r2SCAN run on TaCoGa [P-62m] finished: bulk elastic modulus = 207 GPa
r2SCAN run on Mg12RhIn3 [P4/mmm] (remark: metallic, and in good metals electrons carry most of the heat) finished: ratio of bulk to shear moduli (K/G) = 2.40, longitudinal speed of sound = 4.59 km/s, transverse sound velocity = 2.38 km/s, Debye-averaged speed of sound = 2.66 km/s, TD = 287 K, minimum phonon thermal conductivity = 0.68 W/mK
r2SCAN run on LaCuTa2O7Br [P4/mmm] finished: conduction-band density-of-states effective mass = 2.4 m₀, CB effective density of states at 300 K = 9.1e+19 per cm³, energy difference from the first conduction band to the next with the same spin = 2.62 eV, hole effective mass = 0.81 m₀, m*_DOS,h = 2.4 m₀, Nv at 300 K = 9.5e+19 per cm³
r2SCAN+rVV10 run on SrHgAl2Br8 [R-3] finished: zz component of the Sr electric-field-gradient tensor in its principal axis system = -0.181 ×10²¹ V/m², asymmetry parameter of the electric field gradient at Sr = 0.00, Sr quadrupolar coupling constant CQ (absolute value) = 1.34 MHz, position of the highest-frequency peak in the strontium NQR spectrum = 0.223 MHz, zz component of the Al electric-field-gradient tensor in its principal axis system = -1.90 ×10²¹ V/m², asymmetry parameter of the electric field gradient at Al = 0.00
r2SCAN+U run on BeFeGe2O6 [#15] finished: volume per atom = 11.2 Å³/atom
HSE06 run on CeSbTe [P4/nmm] finished: calculated E_gap = 0.00 eV
r2SCAN run on Sc8Ni2Ru [#12] finished: CIELAB lightness = 74, CIELAB red-green coordinate a* = 3, colour coordinate b* = 0.00, CIE 1976 a,b chroma = 3
r2SCAN+rVV10 run on C10H12N4O5S2Zn [#15] finished: me* at 6° from c = 1.7 m₀, electron effective mass at 6° from the normal to the bc plane = 4.3 m₀, electron effective mass along [010] = 7.2 m₀
r2SCAN shifted to the HSE06 gap run on Na3PaF8 (sodium octafluoroprotactinate(V)) [#221] finished: photon energy at which the direct absorption coefficient reaches 10 μm⁻¹ = 6.88 eV, absorption coefficient at 589 nm from direct transitions = 0.00 per μm, η_max of an ideal 0.5 μm thick solar cell (direct transitions only) = 0.0 %
r2SCAN run on La2ScAlO [#123] finished: average atomic basin volume of lanthanum from Bader analysis = 25.2 Å³, average atomic basin volume of scandium from Bader analysis = 16.2 Å³, average atomic basin volume of aluminum from Bader analysis = 35.7 Å³, average atomic basin volume of oxygen from Bader analysis = 12.5 Å³
r2SCAN run on SrAl2Sb2O7 [#155] finished: average Sr Bader charge = 1.71 e, average Al Bader charge = 2.56 e, average Sb Bader charge = 1.87 e, average O Bader charge = -1.51 e
r2SCAN run on MgRuB [#63] finished: electron occupation of the 4d subshell per ruthenium atom = 7.5, barycentre of the filled part of the Ru 4d band referenced to the Fermi energy = -3.27 eV, electron occupation of the 2p subshell per boron atom = 2.6, barycentre of the filled part of the B 2p band referenced to the Fermi energy = -4.49 eV
r2SCAN run on Ti3Pd2Zn3 [#71] finished: density of states at the Fermi energy = 0.43 per eV per atom
r2SCAN run on Fe4AlGe [#12] (remark: metallic, and in good metals electrons carry most of the heat) finished: ratio of bulk to shear moduli (K/G) = 2.14, longitudinal speed of sound = 5.84 km/s, transverse sound velocity = 3.14 km/s, Debye-averaged speed of sound = 3.50 km/s, TD = 450 K, minimum phonon thermal conductivity = 1.3 W/mK
r2SCAN run on Mg5WRh6 [#71] finished: unscreened plasma frequency = 3.99 eV, Fermi velocity vF (rms) = 5.20 ×10⁵ m/s, λ × ρ0 = 16.8 ×10⁻¹⁶ Ω m², minimum plasma frequency = 3.36 eV, ħω_p (max) = 4.39 eV, electrical resistivity times electron mean free path (ρ·λ) for transport along the best axis = 13.7 ×10⁻¹⁶ Ω m²
r2SCAN run on YbNiCu4 [#216] finished: bare intraband plasma frequency ħω_p = 3.70 eV, lowest plasmon energy ħω_pl = 10.36 eV, localized surface plasmon resonance quality factor −ε1/ε2 at 633 nm = 0.55, total solar absorptance of an opaque surface = 34 %, luminous transmittance of a 10 nm thick film = 26 %, mean imaginary dielectric constant ε₂ due to interband transitions at wavelengths of 800 to 2500 nm = 50